Calculated properties

HSE06 gives Au on Al's site in wurtzite AlN [P63mc] (charge -1, spin 1/2, about C3v symmetry, nucleus: N with 3 Al at 1.81 to 1.84 Å and 1 Au at 2.20 Å, 2.2 Å from the atom with the most spin, mean of 3 alike) an a_iso(¹⁴N) of 2.63 MHz, a ¹⁴N dipolar HFCC A_dip (A∥ = A_iso + 2A_dip) of 3.28 MHz, a ¹⁴N NQCC of 1.63 MHz, a η_Q of 0.36, a Voronoi atomic spin population ρ of 0.060 electrons and an integrated s spin density inside the atomic PAW sphere of 0.002 electrons.